Simulation summary

DD-r²SCAN gives N replacing O in monoclinic hafnium dioxide (O sublattice position coordinated by 3 Hf atoms, mean separation 2.08 Å, total spin magnetization 1 μB (charge state +4), 0 μB (charge state +3), metastable state of the +4 defect) (remark: it has rearranged away from the named sites; one charge is never the lowest (negative U); the host also self-traps holes; from an extrapolated curve; such barriers missed their lab check, and real ones can be far lower) a classical hole capture barrier at charge +3 from the configuration coordinate diagram of 0.01 eV.